Calculated properties

V_O near the a-ZrO2/a-SiO2 interface, d = 0.6 Å from interface 2 into a-ZrO2, first shell 1 Si / 2 Zr | r²SCAN (remark: one site in one model; the glass itself may hold the carrier; the defect moves or rebonds away from this site; includes a wider rearrangement of the stack; a lower structure may be missing; the same calculation in HSE06 missed its lab check) | Et − Ev (+2/0), a-ZrO2: 3.67 eV
near-interfacial V_O defect with one H atom added, a-ZrO2 on a-Al2O3, 1.8 Å from interface 1 on the amorphous ZrO2 side | r²SCAN (remark: one site in one model; a metastable level in HSE06; the passivant doesn't stay bonded at the defect; its depth differs with its charge; the same calculation in HSE06 missed its lab check) | Et − Ev (+3/+2), a-ZrO2: 3.44 eV | Et − Ev (+2/+1), a-ZrO2: 0.94 eV